Task: estimate the optB88-vdW//r2SCAN+rVV10 result for the reaction O-[C6H15Si]* + HfCp(NMe2)3 → O-Hf(C5H5)(NMe2)2* + [C6H15Si]NMe2 (HfCp(NMe2)3 = (cyclopentadienyl)tris(dimethylamido)hafnium) at a full inhibitor layer of butyl(dimethylamino)dimethylsilane (bound by SiMe2(nBu)(NMe2) + H* → SiC6H15* + C2H7N; 2.1 per nm²) on amorphous SiO₂ surface with an OH density of 4.1 nm⁻² (1.45 nm² of surface per supercell) (remark: not checked against measurements; one patch of a glass that a learned potential made; the separated products may be too high; the slab has a lower form).
Answer: reaction energy (from the separated reactants to the separated products) 0.06 eV

Task: estimate the ωB97M-V//r2SCAN+rVV10 result for the reaction B2H6 → B2H5* + H* (opening one of the surface's Si-Si bonds) on Si(100)-(2×1), with one H on each dimer atom (1.18 nm² cell) (remark: not checked against measurements).
Answer: reaction energy (from the separated reactants to the adsorbed products) 0.56 eV

Task: estimate the rev-vdW-DF2//r2SCAN+rVV10 result for the reaction OH* + PhCOOH → C7H5O2* + H2O (PhCOOH = benzoic acid) on amorphous Al₂O₃ surface with an OH density of 7.2 nm⁻² (1.11 nm² of surface per supercell) (remark: not checked against measurements; one patch of a glass that a learned potential made; other bonds change too; the slab has a lower form).
Answer: reaction energy (from the separated reactants to the separated products) -0.65 eV and desorption energy of the gaseous product 0.42 eV

Task: estimate the optB88-vdW//rev-vdW-DF2 result for the fragmentation of adsorbed SiClOCH₃ into CH₃O and SiCl adspecies on Si-terminated TaSi₂(101̄2) (remark: not checked against measurements).
Answer: reaction energy (each species adsorbed separately) -0.46 eV